## beryllium cadmium sulfide BeCd₃S₄ in I4̄2m, #121
PET-OMAD-S (machine-learned potential) results
Voigt–Reuss–Hill shear modulus: 25.05 GPa
Young's modulus E in the Hill approximation: 66.82 GPa
second-order elastic constant C11: 88.70 GPa
second-order elastic constant C12: 56.74 GPa
second-order elastic constant C13: 56.13 GPa
second-order elastic constant C33: 86.48 GPa